First-principles data

When Nb3WO8 (Cmmm, No. 65) (biaxial ε∥ = +2%, (010) plane) is calculated with LDA, the density of states N(E) averaged over approximately EF ± 0.4 eV is 0.501 states/eV per atom.
We ran r²SCAN+rVV10 on Ti2WMoTe8 (P-6m2) and found that its density of states N(E) averaged over approximately EF ± 0.4 eV is 0.329 states/eV per atom.
When TiNbCo4 (R-3m, No. 166) is calculated with LDA, the density of states N(E) averaged over approximately EF ± 0.4 eV is 1.438 states/eV per atom.
When LuCo4B (P6/mmm, No. 191) (moments aligned ferromagnetically) is calculated with PBEsol, the density of states N(E) averaged over approximately EF ± 0.4 eV is 1.141 states/eV per atom, the spin polarization around the Fermi energy is -51.42 % and the maximum spin magnetic moment on a single atom is 1.545 μB.
When Zr5Sn3 (P63/mcm) is calculated with PBEsol, the density of states N(E) averaged over approximately EF ± 0.4 eV is 0.628 states/eV per atom.
We ran r2SCAN on Pd3Ni4Ge4Si (I4mm, No. 107) (+2% equibiaxial strain in (001), other strain components zero) and found that its density of states N(E) averaged over approximately EF ± 0.4 eV is 0.412 states/eV per atom, its ΔE vs. the undeformed cell is 10.09 meV per atom and its average in-plane stress (tensile positive) is 5.799 GPa.
When Fe6PtNi5 (P4/mmm) (+1.6% uniaxial strain along [110]) is calculated with PBE, the density of states N(E) averaged over approximately EF ± 0.4 eV is 0.802 states/eV per atom, the spin polarization around the Fermi energy is -52.51 %, the maximum spin magnetic moment on a single atom is 2.722 μB, the ΔE vs. the undeformed cell is 1.288 meV per atom and the uniaxial stress (+ tensile, − compressive) is 2.197 GPa.
We ran r2SCAN on WB4 (tungsten tetraboride) (Immm, No. 71) and found that its density of states N(E) averaged over approximately EF ± 0.4 eV is 0.088 states/eV per atom.
We ran PW91 on Ni5AuZn6 (Pmmm) (+0.5% uniaxial strain along [100]) and found that its density of states N(E) averaged over approximately EF ± 0.4 eV is 0.343 states/eV per atom.
We ran PBE on HfTi2W3N6 (P3m1) (+1% biaxial strain in the (0001) plane) and found that its density of states N(E) averaged over approximately EF ± 0.4 eV is 0.391 states/eV per atom.
When MnFe2Ni9 (P-3m1, No. 164) is calculated with PBE, the density of states N(E) averaged over approximately EF ± 0.4 eV is 0.835 states/eV per atom, the spin polarization around the Fermi energy is -40.95 % and the maximum spin magnetic moment on a single atom is 3.313 μB.
We ran PBE on ZrCo6Ge6 (P6/mmm) (+2.25% shear strain between [0001] and [1-100]) and found that its density of states N(E) averaged over approximately EF ± 0.4 eV is 0.770 states/eV per atom, its ΔE vs. the undeformed cell is 1.837 meV per atom and its shear stress component is 1.957 GPa.